First-principles data

Task: estimate the transition-state theory on rev-vdW-DF2//r2SCAN+rVV10 (no better than guessing on published processes) result for the initial uptake of bis(tert-butylimido)bis(dimethylamido)molybdenum after the inhibitor ethanol (100 Pa; a full layer wherever it stays) on clean TiN(100) vs. a-SiO2 with 4.1 OH/nm² (precursor gas at 10 Pa) (remark: this method missed its lab check on sticking probabilities; first steps on ideal surfaces, not a film's selectivity; one patch of a glass that a learned potential made; the slab has a lower form; this approach missed its lab check on selectivity; uptake on SiO2 may be too high; uptake on TiN(100) may be too low).
Answer: log10 of the uptake rate on TiN(100) over that on SiO2 (150 °C) -55.6, log10 of the uptake rate on TiN(100) over that on SiO2 (250 °C) -47.1 and log10 of the uptake rate on TiN(100) over that on SiO2 (350 °C) -41.3